First-principles data

Ti2Zr2MoC5 in R3m, neutral C vacancy (site 3 of 5), 40-atom cell, from the pure elements / PET-OMAD-S (machine-learned potential) / formation enthalpy 1.01 eV
La2IrNi4Sb3 in P-4m2, No. 115, neutral antisite Ni on the Sb sublattice (4-fold site), 30-atom cell, from the pure elements / PET-OMat-S (machine-learned potential) / formation enthalpy 1.30 eV
VPO5, neutral vanadium vacancy in a sheet, 28-atom cell, from the pure elements / r2SCAN+D3(BJ) / formation enthalpy 13.23 eV
Ga5AlNP5 in Pm, No. 6, neutral Li in an interstitial position, 24-atom cell, from the pure elements / vdW-DF3-opt2 (remark: doubtful: it includes the strain energy of another functional's geometry) / formation enthalpy 0.05 eV